First-principles data

Within strained cells' stresses (r2SCAN), Mg3CdS4 (P-43m) is found to have a longitudinal modulus, as AMSET was given it of 86 GPa.